| formula | case | functional | remark | energy relative to the polar o-phase (Pca2_1) film [meV per formula unit] |
|---|---|---|---|---|
| polar orthorhombic Hf<sub>0.5</sub>Zr<sub>0.5</sub>O<sub>2</sub> with Sn substituting for 6.25% of the cations | in-plane cell vectors of the polar phase's (001) plane scaled by +2% biaxial strain, own orientation of lowest energy, one special quasi-random Hf<sub>15</sub>Zr<sub>15</sub>Sn<sub>2</sub>O<sub>64</sub> cell | r2SCAN | not checked against measurements | -13.5 |
| La-doped m-HfO<sub>2</sub> (P21/c), 12.5 cat% La, with 3.12% compensating O vacancies | in-plane cell vectors of the polar phase's (001) plane scaled by +2% biaxial strain, own orientation of lowest energy, one special quasi-random Hf<sub>28</sub>La<sub>4</sub>O<sub>62</sub> cell | PBEsol | not checked against measurements; the polar phase is strongly distorted | -41.7 |
| polar orthorhombic (Pca21) HfO2 with Er on 6.25% of the cation sites and compensating vacancies on 1.56% of the O sites | clamped to the polar phase's (001) plane at +2% biaxial strain, in its own lowest orientation, one quasi-random Hf30Er2O63 cell | LDA | not checked against measurements | -14.4 |
| non-polar Pbcn phase of HfO<sub>2</sub> with 6.25% of the cations replaced by Ce | in-plane cell vectors of the polar phase's (001) plane scaled by +1% biaxial strain, own orientation of lowest energy, one special quasi-random Hf<sub>30</sub>Ce<sub>2</sub>O<sub>64</sub> cell | r²SCAN+rVV10 | not checked against measurements | 101.1 |
| vacancy-compensated Sr-doped Pca2₁ HfO<sub>2</sub>, Sr on 6.25% of cation sites and vacancies on 3.12% of O sites | in-plane cell vectors of the polar phase's (111) plane scaled by +2% biaxial strain, own orientation of lowest energy, one special quasi-random Hf<sub>30</sub>Sr<sub>2</sub>O<sub>62</sub> cell | HSE06 on r²SCAN+rVV10 geometries | not checked against measurements; the polar phase is strongly distorted; the best-oriented polar phase is strongly distorted | 0.0 |
| vacancy-compensated Lu-doped Pca2₁ Hf<sub>0.5</sub>Zr<sub>0.5</sub>O<sub>2</sub>, Lu on 6.25% of cation sites and vacancies on 1.56% of O sites | in-plane cell vectors of the polar phase's (111) plane scaled by 0% biaxial strain, own orientation of lowest energy, one special quasi-random Hf<sub>15</sub>Zr<sub>15</sub>Lu<sub>2</sub>O<sub>63</sub> cell | r²SCAN+rVV10 | not checked against measurements | 0.0 |
| polar orthorhombic (Pca21) HfO<sub>2</sub> with Al on 6.25% of the cation sites and Ta on 6.25% of the cation sites | in-plane cell vectors of the polar phase's (001) plane scaled by 0% biaxial strain, own orientation of lowest energy, one special quasi-random Hf<sub>28</sub>Al<sub>2</sub>Ta<sub>2</sub>O<sub>64</sub> cell | LDA | not checked against measurements | 0.0 |
| monoclinic P21/c Hf<sub>0.5</sub>Zr<sub>0.5</sub>O<sub>2</sub> | in-plane cell vectors of the polar phase's (011) plane scaled by +2% biaxial strain, own orientation of lowest energy, one special quasi-random Hf<sub>16</sub>Zr<sub>16</sub>O<sub>64</sub> cell | LDA | not checked against measurements | 16.6 |
| monoclinic HfO<sub>2</sub> (P21/c) missing 3.12% of its O atoms, with the resulting vacancies uncompensated | in its most stable orientation for a coherent match to the (111) plane of the polar polymorph under +2% biaxial strain, Hf<sub>32</sub>O<sub>62</sub> supercell | HSE06 on r²SCAN+rVV10 geometries | not checked against measurements | 4.5 |
| antipolar orthorhombic (Pbca) ZrO2 with Sn on 6.25% of the cation sites | clamped to the polar phase's (111) plane at +2% biaxial strain, in its own lowest orientation, one quasi-random Zr30Sn2O64 cell | r²SCAN+rVV10 | not checked against measurements | 7.1 |
| antipolar orthorhombic (Pbca) ZrO2 with Sc on 12.5% of the cation sites and compensating vacancies on 3.12% of the O sites | clamped to the polar phase's (111) plane at 0% biaxial strain, in its own lowest orientation, one quasi-random Zr28Sc4O62 cell | HSE06 on r²SCAN+rVV10 geometries | not checked against measurements; the polar phase is strongly distorted | 1.2 |
| antipolar orthorhombic (Pbca) HfO2 with La on 6.25% of the cation sites and Nb on 6.25% of the cation sites | clamped to the polar phase's (001) plane at +2% biaxial strain, in its own lowest orientation, one quasi-random Hf28La2Nb2O64 cell | LDA | not checked against measurements | -21.5 |
| In:HfO<sub>2</sub> in the antipolar Pbca phase, 6.25 cation% In, with compensating V_O on 1.56% of O sites | in-plane cell vectors of the polar phase's (001) plane scaled by +2% biaxial strain, own orientation of lowest energy, one special quasi-random Hf<sub>30</sub>In<sub>2</sub>O<sub>63</sub> cell | HSE06 on r²SCAN+rVV10 geometries | not checked against measurements | -10.5 |
| Ga:Hf<sub>0.5</sub>Zr<sub>0.5</sub>O<sub>2</sub> in the antipolar Pbca phase, 12.5 cation% Ga, with compensating V_O on 3.12% of O sites | in-plane cell vectors of the polar phase's (001) plane scaled by 0% biaxial strain, own orientation of lowest energy, one special quasi-random Hf<sub>14</sub>Zr<sub>14</sub>Ga<sub>4</sub>O<sub>62</sub> cell | r²SCAN+rVV10 | not checked against measurements | 20.0 |
| polar orthorhombic HfO<sub>2</sub> with Ti substituting for 12.5% of the cations | in-plane cell vectors of the polar phase's (001) plane scaled by 0% biaxial strain, own orientation of lowest energy, one special quasi-random Hf<sub>28</sub>Ti<sub>4</sub>O<sub>64</sub> cell | HSE06 on r²SCAN+rVV10 geometries | not checked against measurements | 0.0 |
| polar orthorhombic (Pca21) HfO2 with Al on 12.5% of the cation sites and compensating vacancies on 3.12% of the O sites | clamped to the polar phase's (111) plane at 0% biaxial strain, in its own lowest orientation, one quasi-random Hf28Al4O62 cell | HSE06 on r²SCAN+rVV10 geometries | not checked against measurements; a more distorted form of the stress-free polar phase is lower | 0.0 |
| monoclinic (P21/c) Hf0.5Zr0.5O2 with N on 3.12% of the anion sites and compensating vacancies on 1.56% of the O sites | clamped to the polar phase's (111) plane at -2% biaxial strain, in its own lowest orientation, one quasi-random Hf16Zr16O61N2 cell | r²SCAN+rVV10 | not checked against measurements; the monoclinic phase is strongly distorted | 5.6 |
| polar orthorhombic (Pca21) Hf0.5Zr0.5O2 with Ca on 6.25% of the cation sites and compensating vacancies on 3.12% of the O sites | clamped to the polar phase's (111) plane at 0% biaxial strain, in its own lowest orientation, one quasi-random Hf15Zr15Ca2O62 cell | r2SCAN | not checked against measurements | 0.0 |
| t-ZrO<sub>2</sub>:La (P42/nmc) with 6.25% La on the cation sublattice and 1.56% charge-compensating V_O on the O sublattice | in-plane cell vectors of the polar phase's (111) plane scaled by +2% biaxial strain, own orientation of lowest energy, one special quasi-random Zr<sub>30</sub>La<sub>2</sub>O<sub>63</sub> cell | r2SCAN | the same calculation in r2SCAN+rVV10 missed its lab check; the tetragonal cell is distorted, and is tetragonal only on average | -4.2 |
| vacancy-compensated Sr-doped Pca2₁ ZrO<sub>2</sub>, Sr on 6.25% of cation sites and vacancies on 3.12% of O sites | in-plane cell vectors of the polar phase's (001) plane scaled by -2% biaxial strain, own orientation of lowest energy, one special quasi-random Zr<sub>30</sub>Sr<sub>2</sub>O<sub>62</sub> cell | LDA | not checked against measurements | -24.1 |
| Ga-doped m-ZrO<sub>2</sub> (P21/c), 6.25 cat% Ga, with 1.56% compensating O vacancies | in-plane cell vectors of the polar phase's (001) plane scaled by -3% biaxial strain, own orientation of lowest energy, one special quasi-random Zr<sub>30</sub>Ga<sub>2</sub>O<sub>63</sub> cell | r²SCAN+rVV10 | not checked against measurements | -25.0 |
| monoclinic P21/c ZrO<sub>2</sub> | in-plane lattice fixed to the polar phase's (101) plane at -2% biaxial strain, most stable orientation of this phase | r²SCAN+rVV10 | not checked against measurements; the monoclinic phase is strongly distorted | 30.5 |
| antipolar o-ZrO<sub>2</sub> (Pbca) with uncompensated V_O on 1.56% of O sites | in its most stable orientation for a coherent match to the (111) plane of the polar polymorph under 0% biaxial strain, Zr<sub>32</sub>O<sub>63</sub> supercell | LDA | not checked against measurements | -14.2 |
| HfO<sub>2</sub> with the monoclinic P21/c structure, N incorporated on 3.12% of anion sites, O-site vacancies (1.56%) providing charge compensation | in its most stable orientation for a coherent match to the (001) plane of the polar polymorph under -2% biaxial strain, Hf<sub>32</sub>O<sub>61</sub>N<sub>2</sub> supercell | HSE06 on r²SCAN+rVV10 geometries | not checked against measurements | -60.9 |
| Sr:Hf<sub>0.5</sub>Zr<sub>0.5</sub>O<sub>2</sub> in the antipolar Pbca phase, 3.12 cation% Sr, with compensating V_O on 1.56% of O sites | in-plane cell vectors of the polar phase's (001) plane scaled by -1% biaxial strain, own orientation of lowest energy, one special quasi-random Zr<sub>16</sub>Hf<sub>15</sub>SrO<sub>63</sub> cell | r2SCAN | not checked against measurements | -18.6 |
| t-ZrO<sub>2</sub>:Be (P42/nmc) with 3.12% Be on the cation sublattice and 1.56% charge-compensating V_O on the O sublattice | in-plane cell vectors of the polar phase's (001) plane scaled by +2% biaxial strain, own orientation of lowest energy, one special quasi-random Zr<sub>31</sub>BeO<sub>63</sub> cell | LDA | the same calculation in r2SCAN+rVV10 missed its lab check; the tetragonal cell is distorted, and is tetragonal only on average | 3.5 |
| Y-doped m-HfO<sub>2</sub> (P21/c), 12.5 cat% Y, with 3.12% compensating O vacancies | in-plane cell vectors of the polar phase's (001) plane scaled by 0% biaxial strain, own orientation of lowest energy, one special quasi-random Hf<sub>28</sub>Y<sub>4</sub>O<sub>62</sub> cell | LDA | not checked against measurements | -14.6 |
| Ba-doped m-Hf<sub>0.5</sub>Zr<sub>0.5</sub>O<sub>2</sub> (P21/c), 3.12 cat% Ba, with 1.56% compensating O vacancies | in-plane cell vectors of the polar phase's (001) plane scaled by -1% biaxial strain, own orientation of lowest energy, one special quasi-random Zr<sub>16</sub>Hf<sub>15</sub>BaO<sub>63</sub> cell | r²SCAN+rVV10 | not checked against measurements | -16.6 |
| t-HfO<sub>2</sub>:Sc (P42/nmc) with 6.25% Sc on the cation sublattice and 1.56% charge-compensating V_O on the O sublattice | in-plane cell vectors of the polar phase's (111) plane scaled by +2% biaxial strain, own orientation of lowest energy, one special quasi-random Hf<sub>30</sub>Sc<sub>2</sub>O<sub>63</sub> cell | HSE06 on r²SCAN+rVV10 geometries | the same calculation in r2SCAN+rVV10 missed its lab check; the tetragonal cell is distorted, and is tetragonal only on average | 27.6 |
| m-phase HfO<sub>2</sub> (P21/c) with a titanium content of 6.25% of all cations | in-plane cell vectors of the polar phase's (001) plane scaled by 0% biaxial strain, own orientation of lowest energy, one special quasi-random Hf<sub>30</sub>Ti<sub>2</sub>O<sub>64</sub> cell | HSE06 on r²SCAN+rVV10 geometries | not checked against measurements | -60.9 |
| vacancy-compensated La-doped Pca2₁ HfO<sub>2</sub>, La on 6.25% of cation sites and vacancies on 1.56% of O sites | in-plane cell vectors of the polar phase's (111) plane scaled by 0% biaxial strain, own orientation of lowest energy, one special quasi-random Hf<sub>30</sub>La<sub>2</sub>O<sub>63</sub> cell | r²SCAN+rVV10 | not checked against measurements | 0.0 |
| Be:Hf<sub>0.5</sub>Zr<sub>0.5</sub>O<sub>2</sub> in the antipolar Pbca phase, 3.12 cation% Be, with compensating V_O on 1.56% of O sites | in-plane cell vectors of the polar phase's (001) plane scaled by +2% biaxial strain, own orientation of lowest energy, one special quasi-random Zr<sub>16</sub>Hf<sub>15</sub>BeO<sub>63</sub> cell | PBEsol | not checked against measurements | -19.4 |